- H-passivated Ge(111), reaction H* + H* → H2(g) (recombinative desorption) at two neighbouring top atoms (Ge-H and Sn-H), surface supercell of 1.25 nm²: HSE06-D3(BJ)//r2SCAN+rVV10 (remark: r2SCAN+rVV10 missed its lab check on barriers) ΔE‡ 1.59 eV, reverse reaction barrier relative to the adsorbed product state 0.42 eV
- formation of Al(CH₃CH(CH₂)CH₃)3Cl* and RuCl₃* from Al(CH₃CH(CH₂)CH₃)3* and RuCl₄* on the Al termination of RuAl(100): optB88-vdW//rev-vdW-DF2 (remark: this method puts whole depositions too far uphill; a bond is so stretched that an adsorbate may be little more than its pieces) ΔE_rxn (species adsorbed separately) -0.29 eV
- bare WC(0001), ending in W, ordered monolayer of the carboxylic acid C7H6O2 (R-COOH → RCOO* + ½ H2, R = phenyl), 3.42 molecules per square nanometre, with 1 in the computational cell: rev-vdW-DF2 (remark: not checked against measurements) SAM formation energy per molecule vs the unfunctionalized surface and gas-phase precursor (negative if exothermic) -2.11 eV, reaction energy per unit area relative to the uncoated surface and gas-phase molecules (negative = favorable) -7.2 eV/nm², work function of the surface without the monolayer 5.10 eV
- a shorted capacitor of tetragonal (P4mm) BaTiO3 (001) between Pt(001) electrodes, 17 cation planes thick, ending in BaO, fcc Pt strained to fit the film, abrupt single-domain model, with La in place of all the outermost cations at its top interface, polarized away from the top interface, reached by spontaneous reversal from the opposite polarity, at the interface that the polarization points away from: r2SCAN+rVV10 (remark: not checked against measurements) density of atomic contacts across the interface between film-side La and electrode-side Pt 25.4 per nm², shortest La(film)–Pt(electrode) distance 3.34 Å, average La(film)–Pt(electrode) bond length 3.35 Å